## Au3Cu3Ga intermetallic in P6_3/m, hexagonal, (0001) facet, 9.0 Å film
DFT (r2SCAN) results
density of electronic states g(E) within roughly 0.2 eV on either side of the Fermi level: 0.275 states/eV per atom

## Ni2CuIn2 intermetallic in P3m1, trigonal, (11-20) facet, 4.2 Å film
DFT (PBEsol) results
density of electronic states g(E) within roughly 0.2 eV on either side of the Fermi level: 0.690 states/eV per atom

## ordered Hf0.25Ti0.75O2 in Cm, monoclinic, neutral native titanium interstitial (Ti_i), 36-atom cell, from the pure elements
hybrid DFT (HSE06) results
ΔEf: 0.27 eV

## Pt3Se5Te in Cm, monoclinic
r²SCAN+D3(BJ) results
E_form: -0.43 eV atom⁻¹